Computed values

- cubic CaZrF6: full matrix elements in PBEsol, on HSE06's bands μh from full matrix elements 0.5 cm²/Vs
- ordered In1.5Al0.5O3 [R-3, #148]: full matrix elements in PBEsol, on HSE06's bands μh from full matrix elements 2.8 cm²/Vs
- defect chalcopyrite CdAl2Se4 [I-4]: full matrix elements in PBEsol, on HSE06's bands μh from full matrix elements 15 cm²/Vs
- 3R-ZrCl2: full matrix elements in PBEsol, on HSE06's bands (remark: not converged) μh from full matrix elements 680 cm²/Vs
- zinc-blende BePo [F-43m, #216]: full matrix elements in PBEsol, on HSE06's bands μh from full matrix elements 960 cm²/Vs
- BeGeN2 [Pna21]: full matrix elements in PBEsol, on HSE06's bands μh from full matrix elements 100 cm²/Vs
- ottemannite Sn2S3 [Pnma, #62]: full matrix elements in PBEsol, on HSE06's bands μh from full matrix elements 23 cm²/Vs
- Al5As3Se3 [Pmm2]: full matrix elements in PBEsol, on HSE06's bands μh from full matrix elements 9 cm²/Vs
- Al2S3 [R-3c]: full matrix elements in PBEsol, on HSE06's bands μh from full matrix elements 41 cm²/Vs
- AgCd2InS4 [I-42m]: full matrix elements in PBEsol, on HSE06's bands μh from full matrix elements 39 cm²/Vs
- rock-salt SrO [Fm-3m, #225]: full matrix elements in PBEsol, on HSE06's bands μh from full matrix elements 8 cm²/Vs
- MgCdSi2P4 [I-4]: full matrix elements in PBEsol, on HSE06's bands μh from full matrix elements 170 cm²/Vs
- ilmenite NaSbO3 [R-3]: full matrix elements in PBEsol, on HSE06's bands μh from full matrix elements 0.0 cm²/Vs
- chalcopyrite CuAlS2: full matrix elements in PBEsol, on HSE06's bands μh from full matrix elements 57 cm²/Vs
- ilmenite-type ZnGeO3 [R-3, #148]: full matrix elements in PBEsol, on HSE06's bands μh from full matrix elements 3 cm²/Vs
- CsErSe2 [R-3m, #166]: full matrix elements in PBEsol, on HSE06's bands μh from full matrix elements 19 cm²/Vs
- MgIn2Te4 [I-4]: full matrix elements in PBEsol, on HSE06's bands μh from full matrix elements 81 cm²/Vs
- CdSiP2 [I-42d, #122]: full matrix elements in PBEsol, on HSE06's bands μh from full matrix elements 310 cm²/Vs
- Cd3In2S6 [Cm, #8], carriers: holes: full matrix elements in PBEsol, on HSE06's bands μh from full matrix elements 12 cm²/Vs
- ordered Cd0.75Zn0.25S [P-43m, #215], carriers: holes: full matrix elements in PBEsol, on HSE06's bands μh from full matrix elements 30 cm²/Vs